Calculated properties

crystal, symmetry, case, functional, remark, result
ZrAu2Zn6, "C2/m, #12", -, r2SCAN meta-GGA, -, elastic stiffness C25 2.1 GPa
Ti2Cr2C3, "C2/m, #12", -, r²SCAN + spin-orbit coupling, -, orbital moment of Cr with magnetisation in the [0.32 0.12 1] direction -0.010 μB; orbital moment of Cr with magnetisation in the [1 0.91 −0.87] direction -0.010 μB
TaB2(0001)/HfO2(010) [Pbca], -, -, r²SCAN+rVV10, -, dipole-induced potential shift at the interface 0.46 eV
BaSr3Ag2, C2/m, -, r2SCAN meta-GGA, -, total DOS at the Fermi energy 0.71 per eV per atom; Sommerfeld parameter γ from the bare DOS at EF 10.02 mJ/(mol K²)
Hf2Ir5Ga, "Pbam, #55", -, r2SCAN meta-GGA, -, electric field gradient (EFG) Vzz at hafnium nuclei -4.60 ×10²¹ V/m²; ηQ(Hf) 0.52; Hf quadrupolar coupling constant CQ (absolute value) 375 MHz; highest-frequency Hf NQR line 78.0 MHz
CaLaCo4Si2, "P-6m2, #187", -, r²SCAN + spin-orbit coupling, -, orbital magnetic moment of lanthanum with spins along c 0.006 μB; orbital magnetic moment of silicon with spins along c 0.002 μB; m_orb(La) for M ∥ a -0.012 μB; m_orb(Si) for M ∥ a 0.000 μB
orthorhombic BaSiO3, -, iron-for-silicon substitution, r²SCAN with HSE06 band edges, -, trap depth Ec − Et (2-/3-) 0.19 eV
SmVO3, "P21/c, #14", -, r²SCAN+U, -, elastic stiffness C44 98.1 GPa; elastic stiffness C55 110 GPa; elastic stiffness C66 87.5 GPa; elastic stiffness C15 10.7 GPa; elastic stiffness C25 -6.0 GPa; elastic stiffness C35 1.2 GPa
SrCuAs(10-10) on top of BaAu2P4(001), -, -, r²SCAN+rVV10 with HSE06 band edges, -, band offset VBM(film) − VBM(substrate) 0.80 eV; band offset CBM(film) − CBM(substrate) 0.55 eV
V6MnFe, "Pm-3, #200", -, r2SCAN meta-GGA, -, Curie temperature 258 K; magnon band width 298 meV
Cd(0001) bonded to SrO(001) (rock salt structure), -, -, r²SCAN+rVV10, -, separation between the metal and substrate slabs 2.98 Å
amorphous Al0.9Nb0.1O1.6 on GaN, -, -, r2SCAN meta-GGA, a learned potential made the glass, ρ (insulator) 3.175 g cm⁻³; ε∞ of the gate dielectric 2.882
SbI3 on PbFI, -, -, r²SCAN+rVV10, -, interface dipole (ID) 0.015 eV
AgZnInSe3, "Cm, #8", -, GW (G0W0 from r²SCAN), -, calculated band gap 1.18 eV
Zr12Co5Bi, Immm, -, r²SCAN + spin-orbit coupling, -, MAE density 0.013 MJ/m³; magneto-crystalline anisotropy energy E_MCA 0.0057 meV per magnetic atom
ScCoIrAl, "F-43m, #216", 193Ir Mössbauer spectroscopy, r2SCAN meta-GGA, -, Mössbauer quadrupole splitting of iridium 0.50 mm/s; electric field gradient (EFG) Vzz at iridium nuclei 3.26 ×10²¹ V/m²; ηQ(Ir) 0.00
Sr3Mn2Cu2Sb4, P-3m1, -, r²SCAN + spin-orbit coupling, -, orbital magnetic moment of manganese with spins along c 0.010 μB; m_orb(Mn) for M ∥ a 0.029 μB
Fr2VCl6, I4/mmm, -, r²SCAN+U+rVV10, -, Curie temperature 1.5 K; mean-field ordering temperature 2.1 K; paramagnetic Curie temperature θp 2.1 K; magnon band width 2.8 meV; spin-wave stiffness constant D 6.6 meV Å²; magnetic exchange stiffness (Aex) 0.01 pJ/m
La5Zn2Bi, "I4/mcm, #140", -, r2SCAN meta-GGA, -, Curie temperature 87 K; mean-field ordering temperature 96 K; paramagnetic Curie temperature θp 96 K; magnon band width 106 meV
BaAgSF, "P4/nmm, #129", -, r²SCAN + spin-orbit coupling, -, undoped a-axis Seebeck coefficient at 900 K -343 uV/K; intrinsic c-axis thermopower at 900 K -1118 uV/K
Cs3LiCd2F9, "P-3m1, #164", -, r2SCAN meta-GGA, -, Curie temperature 84 K
Eu2GeI6, "P-31m, #162", -, r²SCAN + spin-orbit coupling, -, orbital magnetic moment of europium with spins along c -0.011 μB; orbital magnetic moment of iodine with spins along c 0.003 μB; μ_orb of Eu (spins ∥ [1 −1 0]) -0.010 μB; μ_orb of I (spins ∥ [1 −1 0]) 0.003 μB
HoPdIn, "P-62m, #189", -, r2SCAN meta-GGA, -, CIELAB chroma C* 3
FeRhIr, P3m1, 193Ir Mössbauer spectrum, r2SCAN meta-GGA, -, Mössbauer quadrupole splitting of iridium 0.47 mm/s; electric field gradient (EFG) Vzz at iridium nuclei 3.02 ×10²¹ V/m²; ηQ(Ir) 0.00